Simulation summary

Formula; Space group; Theory; Result; observed
LaAgAl5; P4/mmm, no. 123; DFT (r2SCAN); "average net Bader charge per La atom 0.94 e; average net Bader charge per Ag atom -2.45 e; average net Bader charge per Al atom 0.30 e"; -
Na3Tl3PuBr8; R-3m; r2SCAN+rVV10; "energy above the hull (EAH) 87 meV atom⁻¹; cohesive energy 3.16 eV/atom; ρ_calc 5.33 g/cc; formation enthalpy with spin-orbit coupling -1.376 eV/atom"; -
CuCdCr4O8; I-4m2; r2SCAN+U; formation enthalpy -2.01 eV/atom; -
Mo6Fe3RhN2; P21; DFT (r2SCAN); "plasma frequency ωp 1.61 eV; root-mean-square Fermi velocity 1.35 ×10⁵ m/s; product of resistivity and mean free path 27.8 ×10⁻¹⁶ Ω m²; lowest free-carrier plasma energy 1.55 eV; ωp,max 1.68 eV; ρλ product along the best axis 25.8 ×10⁻¹⁶ Ω m²"; -
La6C2NF3; C2/m, no. 12; DFT (r2SCAN); "average net Bader charge per La atom 1.46 e; average net Bader charge per C atom -2.07 e; average net Bader charge per N atom -1.86 e; average net Bader charge per F atom -0.91 e"; -
C10H12Co2N2O10; P21/c; r2SCAN+rVV10; "average net Bader charge per N atom -1.29 e; average net Bader charge per H atom 0.29 e; average net Bader charge per Co atom 1.45 e; average net Bader charge per C atom 0.89 e; average net Bader charge per O atom -1.27 e"; -
Ti3InN; Cmcm, no. 63; DFT (r2SCAN); "shear elastic modulus 80.9 GPa; Young's modulus of elasticity 204 GPa; Poisson coefficient 0.26; ρ_calc 6.03 g/cc; bulk modulus −V(∂P/∂V) 138 GPa; universal elastic anisotropy index 0.37"; Ti3InN (cubic, Pm-3m): density 6.15 g/cm³ (X-ray density)
Ti2Te; I4/mmm, no. 139; DFT (r2SCAN); "electric field gradient Vzz at Ti -3.05 ×10²¹ V/m²; (Vxx − Vyy)/Vzz at the Ti site 0.00; Ti quadrupolar coupling magnitude 18.2 MHz; highest Ti NQR frequency 3.90 MHz; electric field gradient Vzz at Te 10.0 ×10²¹ V/m²; (Vxx − Vyy)/Vzz at the Te site 0.00"; -
Ta5W4Cu; P4/mmm, no. 123; DFT (r2SCAN); ρλ product along the least favorable axis 18.0 ×10⁻¹⁶ Ω m²; -
SrMg14CoO16; Pmmm, no. 47; r2SCAN+U; "Co quadrupolar coupling magnitude 102 MHz; highest Co NQR frequency 20.0 MHz"; -
beta-Co2As2O7; C2/m; r2SCAN+U; average electron effective mass 0.39 m_e; -
Y5Ir; C2/m, no. 12; DFT (r2SCAN); "DOS at EF with SOC 0.67 per eV per atom; E_coh (SOC) 4.76 eV/atom"; -
Ta2RhPt6; C2/m, no. 12; DFT (r2SCAN); "average net Bader charge per Ta atom 1.77 e; average net Bader charge per Rh atom -0.27 e; average net Bader charge per Pt atom -0.54 e"; -
RhNbO4; P2/c, no. 13; DFT (r2SCAN); incompressibility 227 GPa; -
CaMg4Zn2; P42/mnm; DFT (r2SCAN); DOS at the Fermi level 0.55 per eV per atom; -
Y4IrSi3; Pmm2; DFT (r2SCAN); formation enthalpy -0.90 eV/atom; -
LaSc2Ga4; Immm; DFT (r2SCAN); DOS at the Fermi level 0.59 per eV per atom; -
HfZrAl2; Amm2, no. 38; DFT (r2SCAN); "plasma frequency ωp 4.64 eV; root-mean-square Fermi velocity 5.40 ×10⁵ m/s; product of resistivity and mean free path 12.9 ×10⁻¹⁶ Ω m²; lowest free-carrier plasma energy 3.45 eV; ωp,max 6.27 eV; ρλ product along the best axis 7.21 ×10⁻¹⁶ Ω m²"; -
Ni6Ga3Al; P21/m, no. 11; DFT (r2SCAN); "3d orbital population per Ni atom (occupied states) 8.9; centroid of the occupied Ni 3d PDOS (EF = 0) -2.09 eV; 4s orbital population per Ga atom (occupied states) 1.1; centroid of the occupied Ga 4s PDOS (EF = 0) -7.77 eV; 4p orbital population per Ga atom (occupied states) 2.5; centroid of the occupied Ga 4p PDOS (EF = 0) -4.59 eV"; -
La2Pd4InSn; P-3m1, no. 164; DFT (r2SCAN); "In quadrupolar coupling magnitude 358 MHz; highest In NQR frequency 59.7 MHz; electric field gradient Vzz at Sn 7.30 ×10²¹ V/m²; (Vxx − Vyy)/Vzz at the Sn site 0.00"; -
Na3Y3MoO8; C2/m; r2SCAN+U; average electron effective mass 3.60 m_e; -
YZrNi2P2; P63/mmc, no. 194; DFT (r2SCAN); "reflectance at 450 nm 41 %; reflectance at 550 nm 35 %; reflectance at 633 nm 43 %; reflectance at 650 nm 45 %"; -
Sr4Ru6O18F; I23; DFT (r2SCAN); "strontium 4d density of states at the Fermi energy per eV per strontium atom 0.038; ruthenium 4d density of states at the Fermi energy per eV per ruthenium atom 0.71; oxygen 2p density of states at the Fermi energy per eV per oxygen atom 0.17; fluorine 2p density of states at the Fermi energy per eV per fluorine atom 0.001"; -
CoCm7Cl12; R-3, no. 148; r2SCAN+U+rVV10; total magnetic moment 0.00 μB per formula unit; -
Ta4Rh5Zn; P4/mmm, no. 123; DFT (r2SCAN); "shear elastic modulus 80.4 GPa; Young's modulus of elasticity 217 GPa; Poisson coefficient 0.35; ρ_calc 14.3 g/cc; bulk modulus −V(∂P/∂V) 238 GPa; universal elastic anisotropy index 0.40"; -
Ag2ZnIn; P4/mmm, no. 123; DFT (r2SCAN); "CIE 1976 lightness 92; CIELAB a* -1; CIE 1976 b* coordinate 0.00; chroma (C*ab) 1"; -
CaLaNi8B2; P6/mmm, no. 191; DFT (r2SCAN); "unscreened intraband plasma energy 2.97 eV; unscreened plasma energy (minimum over polarisation directions) 2.13 eV; energy of the lowest-lying plasmon 9.26 eV; −Re(ε)/Im(ε) at a wavelength of 633 nm 0.10; solar absorptance αs (opaque) 39 %; daylight transmission at 10 nm thickness 21 %"; -
2H-MoSeS; P63mc; r2SCAN+rVV10; "mean Bader basin volume V_Bader of Mo 13.1 Å^3; mean Bader basin volume V_Bader of Se 23.2 Å^3; mean Bader basin volume V_Bader of S 21.6 Å^3"; -
Mg3NiPd2; P4/mmm, no. 123; DFT (r2SCAN); "ε″ (interband, 0.5 eV) 55; ε″ (interband, 0.75 eV) 24; ε″ (interband, 1 eV) 17; ε″ (interband, 1.25 eV) 15; ε″ (interband, 1.5 eV) 14; ε″ (interband, 2 eV) 9.6"; -
Sr3MgGa2; P4/mmm; DFT (r2SCAN); "electric field gradient Vzz at Mg 0.09 ×10²¹ V/m²; (Vxx − Vyy)/Vzz at the Mg site 0.00; Mg quadrupolar coupling magnitude 0.423 MHz; highest Mg NQR frequency 0.127 MHz; electric field gradient Vzz at Ga -0.73 ×10²¹ V/m²; (Vxx − Vyy)/Vzz at the Ga site 0.00"; -
MgCuAu6; P4/mmm; DFT (r2SCAN); "elastic modulus c11 172 GPa; elastic modulus c12 117 GPa; elastic modulus c13 132 GPa; elastic modulus c33 161 GPa; elastic modulus c44 32.4 GPa; elastic modulus c66 15.9 GPa"; -
RbVCl3; P63/mmc, no. 194; r2SCAN+SOC; "vanadium orbital moment m_orb for S ∥ c -0.023 μB; μ_orb of V (spins ∥ a) -0.021 μB"; -